formula & symmetry & case & theory & remark & result \\
\hline
monoclinic HfO2 & - & hafnium-site rhodium (RhHf), net spin 1 μB at charge 0 and 0 μB at charge -1 & HSE06 & such values missed their lab check & lattice relaxation energy in charge state 0, starting from the relaxed structure of charge state -1 0.79 eV; electron–phonon coupling strength (Huang–Rhys factor) in charge state 0, from the geometry of charge state -1 15; effective vibrational energy ħΩ of the charge 0 state along the 0/-1 configuration coordinate 44 meV; lattice relaxation energy in charge state -1, starting from the relaxed structure of charge state 0 0.83 eV; electron–phonon coupling strength (Huang–Rhys factor) in charge state -1, from the geometry of charge state 0 16; effective vibrational energy ħΩ of the charge -1 state along the 0/-1 configuration coordinate 45 meV \\
a shorted capacitor of wurtzite Al0.67Sc0.33N (0001) between Ru(0001) electrodes & - & 6 cation planes thick, ordered alloy with zigzag chains of the rarer cation, hcp Ru strained to fit the film, abrupt single-domain model & PBEsol with a finer k-mesh on r2SCAN+rVV10 geometries & the same calculation in r2SCAN+rVV10 missed its lab check; the film is so thin that its interfaces distort its middle; includes any change in the interface's bonding & electron barrier change ΔΦ_n upon polarization switching (away from the electrode minus toward it) -0.45 eV \\
clean Ru(0001) surface & - & reaction EtSH → SEt* + H* (by S-H scission; EtSH = ethanethiol), 1.01 nm² cell & optB88-vdW//r2SCAN+rVV10 & r2SCAN+rVV10 missed its lab check on barriers & ΔE‡ (from the adsorbed state) 0.22 eV; ΔE‡ relative to the separated reactants -1.38 eV \\
α-SnO & - & tin-site vanadium & r2SCAN+rVV10 & - & Bader charge of the V atom in charge state +1 1.70 e; Bader charge of the V atom in charge state 0 1.42 e \\
the gas-phase reaction BMe3 + NH3 → BMe2(NH2) + CH4 & - & - & transition-state theory on ωB97M-V//PBE0-D3(BJ) & not checked against measurements; the barrier from the reactants' complex may be much higher & log10(k′/s⁻¹), with k′ the pseudo-first-order rate constant at 100 Pa co-reactant and 200 °C -9.1; log10(k′/s⁻¹), with k′ the pseudo-first-order rate constant at 100 Pa co-reactant and 300 °C -7.1; log10(k′/s⁻¹), with k′ the pseudo-first-order rate constant at 100 Pa co-reactant and 400 °C -5.7 \\
La-doped wurtzite Al0.75Sc0.25N with La on 12.5% of cation sites & - & stress-free, one quasi-random Al30Sc12La6N48 cell & r2SCAN+rVV10 & this method missed its lab check & optical dielectric constant normal to the c-axis 5.47; ε_∞ parallel to c 5.63 \\
zinc-blende InP & F-43m & B on P's site, charge -2, no free-carrier scattering, 1e20 defects/cm³, 300 K, relaxation-time approximation & PBEsol (partly with r2SCAN force constants) + T-matrix and Boltzmann transport & the same calculation in r2SCAN missed its lab check on dopants that give free carriers; the defect's scattering is probably a little low & phonon frequency at 50% cumulative lattice thermal conductivity 1.2 THz; MFP below which phonons contribute 50% of the lattice thermal conductivity 590 nm \\
alpha-Si3N4 & P31c & silicon-site hafnium (HfSi), on the 6c site with 4 N neighbours at a mean 1.74 Å & HSE06 & - & emission bandwidth at room temperature for hole capture by a center of charge -1 0.72 eV \\